Simulation summary

Q: What does optPBE-vdW give for Ca2Zn3In(010) (Cm, monoclinic) (6.8 Å slab)?
A: The work function Φ is 3.78 eV.

Q: What does HISS give for ordered Zr0.4Ti0.6N(010) (Immm, orthorhombic) (6.6 Å slab) (remark: doubtful)?
A: The N(E) within ~0.2 eV of EF is 0.326 states/eV per atom.

Task: estimate the PET-OMAD-S (machine-learned potential) result for La4RuCu2Au (Pmm2).
Answer: volume per atom 24.1 Å³ per atom

Q: What does hybrid DFT (HSE06) give for ordered SrAuP0.5As0.5(11-20) (P-6m2, hexagonal) (4.4 Å slab)?
A: The ionization energy is 3.92 eV.

Task: estimate the hybrid DFT (HSE06) result for a neutral V vacancy (site 2 of 2) in V2W (P63/mmc) (36-atom cell).
Answer: N(E) within ~0.4 eV of EF 0.492 states/eV per atom

Q: What does SCAN+rVV10 give for a neutral V(Ga) center (site 4 of 4) in ordered In0.125Ga0.5Al0.375N (Pm, monoclinic) (64-atom supercell, elemental reference states) (remark: doubtful: it includes the strain energy of another functional's geometry)?
A: The ΔEf is 7.36 eV.

Task: estimate the DFT (PBEsol) result for BaPt(11-20) (P6_3/mmc, hexagonal) (7.5 Å slab).
Answer: calculated band gap 0.00 eV

Q: What does hybrid DFT (HSE06) give for ordered In0.5Ga0.5As(110) (Amm2, orthorhombic) (8.7 Å slab)?
A: The N(E) within ~0.2 eV of EF is 0.228 states/eV per atom.